First-principles data

Crystal	Space group	System	Theory	Remark	Classical capture barrier from the configuration-coordinate curves (hole capture at charge 0) [eV]	Marcus capture barrier (hole capture at charge 0) [eV]
monoclinic HfO<sub>2</sub>	No. 14	Si<sub>Hf</sub>–V<sub>O</sub> complex, on the O site with 3 Hf neighbours at a mean 2.08 Å, net spin 1 μB at charge +1 and 0 μB at charge 0, in a metastable form at charge +1	DFT-HSE06	one charge is never the lowest (negative U); the host also self-traps holes; such barriers missed their lab check, and real ones can be far lower	0.80	0.58